Computed values

We ran r²SCAN+rVV10 on ZrNi4Zn (F-43m) and found that its formation energy per atom is -0.40 eV atom⁻¹.

We ran a photodiode's simulation (drift-diffusion, with HSE06's gap and AMSET on r²SCAN's bands) on pyrite-type magnesium peroxide (remark: for evenly absorbed light, since the calculation absorbs none) and found that its photodiode 3 dB bandwidth is 0.76 GHz and its saturation photocurrent density is 166.2 A/cm².

When Ag2MgSnTe4 (I-42m) is calculated with HSE06, the theoretical E_g^dir is 0.84 eV.

When SnGeS3 (P21/c) is calculated with Meep, on r²SCAN+rVV10 with the gap of HSE06, the efficiency of one zone of a flat lens at a wavelength of 532 nm is 78.8 %.